HfSn₃S₈ (#166)
functional: DFT (PBEsol)
enthalpy of formation: -0.68 eV atom⁻¹

ordered W₁.₅Mo₀.₅Ru (#65)
functional: optB88-vdW
remark: doubtful: it includes the strain energy of another functional's geometry
enthalpy of formation: 0.17 eV atom⁻¹

Zr2N (Pnnm)
functional: DFT-LDA
remark: doubtful: it includes the strain energy of another functional's geometry
enthalpy of formation: -1.53 eV atom⁻¹

In₄Ga₂N₃As₃ (#156)
functional: PET-OMAD-S (machine-learned potential)
enthalpy of formation: 0.03 eV atom⁻¹

Ti5InAl4 (P4/mmm)
functional: HSE06 hybrid DFT
remark: doubtful: it includes the strain energy of another functional's geometry
enthalpy of formation: -0.41 eV atom⁻¹

Ga₇P₃Bi₂Sb₂ (#160)
functional: rev-vdW-DF2
remark: doubtful: it includes the strain energy of another functional's geometry
enthalpy of formation: -0.10 eV atom⁻¹

ordered Zn₀.₅Cd₀.₅Cl₂ (#17)
functional: PET-MAD-S 1.6 (machine-learned potential)
enthalpy of formation: -1.34 eV atom⁻¹

ZnTa₂S₆ (#136)
functional: r2SCAN meta-GGA
enthalpy of formation: -0.90 eV atom⁻¹

ordered In₁.₅Ga₀.₅BAs₃ (#156)
functional: r2SCAN+D4
enthalpy of formation: 0.00 eV atom⁻¹

WAu₄ (#166)
functional: optB88-vdW
enthalpy of formation: 0.18 eV atom⁻¹

In₂Ga₄AlN₇ (#44)
functional: r2SCAN meta-GGA
remark: doubtful: two programs disagree under PBEsol
enthalpy of formation: -0.58 eV atom⁻¹

Cs₃RbAuI₂Cl (#6)
functional: DFT (PBEsol)
enthalpy of formation: -1.36 eV atom⁻¹

TaPd₂ (#63)
functional: DFT (PBEsol)
enthalpy of formation: -0.47 eV atom⁻¹

TiRh₃ (#194)
functional: r2SCAN meta-GGA
enthalpy of formation: -0.65 eV atom⁻¹

ordered ScTe₀.₅Se₀.₅ (#187)
functional: HSE06 hybrid DFT
remark: doubtful: it includes the strain energy of another functional's geometry
enthalpy of formation: -1.52 eV atom⁻¹

ZrTaRu₂ (#123)
functional: HSE06 hybrid DFT
remark: doubtful: it includes the strain energy of another functional's geometry
enthalpy of formation: -0.67 eV atom⁻¹

Sr2Zn3 (Immm)
functional: DFT (PBEsol)
enthalpy of formation: -0.19 eV atom⁻¹

LiSrP (P4/nmm)
functional: HSE06 hybrid DFT
enthalpy of formation: -1.09 eV atom⁻¹

Cu₂NiSnO₄ (#10)
functional: r2SCAN meta-GGA
enthalpy of formation: -1.16 eV atom⁻¹

Ga₅N₄As (#160)
functional: HSE06 hybrid DFT
enthalpy of formation: -0.28 eV atom⁻¹

Cd3Mg3Se5Te (P3m1)
functional: PET-MAD-S 1.6 (machine-learned potential)
enthalpy of formation: -1.05 eV atom⁻¹

Ir₃Au (#166)
functional: HSE06 hybrid DFT
remark: doubtful: it includes the strain energy of another functional's geometry
enthalpy of formation: 0.21 eV atom⁻¹

RhIn2 (P4/mmm)
functional: BEEF-vdW
enthalpy of formation: -0.27 eV atom⁻¹

Pb2HfO4 (P42/mbc)
functional: r2SCAN meta-GGA
enthalpy of formation: -2.33 eV atom⁻¹

Ga₂SSe₂ (#8)
functional: r2SCAN meta-GGA
enthalpy of formation: -0.73 eV atom⁻¹

ordered In₀.₇₅Al₀.₂₅Sb₀.₇₅As₀.₂₅ (#8)
functional: PBEsol+D3(BJ)
remark: doubtful: it includes the strain energy of another functional's geometry
enthalpy of formation: -0.03 eV atom⁻¹

HfAuAl (#216)
functional: SCAN
remark: doubtful: it includes the strain energy of another functional's geometry
enthalpy of formation: -0.83 eV atom⁻¹

Hg5SSe4 (I-4m2)
functional: DFT (PBEsol)
enthalpy of formation: -0.20 eV atom⁻¹

Zr₂TiCo₆Sn₃ (#71)
functional: DFT-LDA
remark: doubtful: it includes the strain energy of another functional's geometry
enthalpy of formation: -0.37 eV atom⁻¹

Ti2GaO (R3m)
functional: RPA@r2SCAN
enthalpy of formation: -1.55 eV atom⁻¹

Li2BaSnTe2Se2 (Fmm2)
functional: DFT (PBEsol)
enthalpy of formation: -1.02 eV atom⁻¹

Na₂PdH₄ (#139)
functional: DFT (PBEsol)
enthalpy of formation: -0.28 eV atom⁻¹